Calculations on the reaction CH3CCH2* → CH3CCH* + H* on Co/Si-terminated CoSi(100) with r²SCAN+rVV10//rev-vdW-DF2 (remark: not checked against measurements; the slab's lower magnetic state isn't used) yield a reaction energy (each species adsorbed separately) of 0.73 eV.
With RPBE//rev-vdW-DF2, we obtain for the reaction Ru(EtCp)(dmpd)* + O* → Ru(cyclo[C(CHCH3)CHCHCHCH])(dmpd)* + OH* on Ru(10-11) (dmpd: 2,4-dimethylpentadienyl) (remark: this method puts whole depositions too far uphill; close to its periodic image, so may depend on the cell's size) a reaction energy (each species adsorbed separately) of -1.23 eV.
Calculations on cyclo[CH(SiI)CHCHCHCH]* + * → cyclo[CH(Si)CHCHCHCH]* + I* on NiSi(111) (Ni/Si-terminated) with r²SCAN+rVV10//rev-vdW-DF2 (remark: not checked against measurements) yield a reaction energy (each species adsorbed separately) of -0.77 eV.
With RPBE//rev-vdW-DF2, we obtain for the O*-assisted conversion of Ir(acac)2* to Ir(CH₃C(O)CC(CH₃)O)(acac)* + OH* on Ir(211) (acac: acetylacetonate) (remark: this method puts whole depositions too far uphill) a reaction energy (each species adsorbed separately) of -0.42 eV.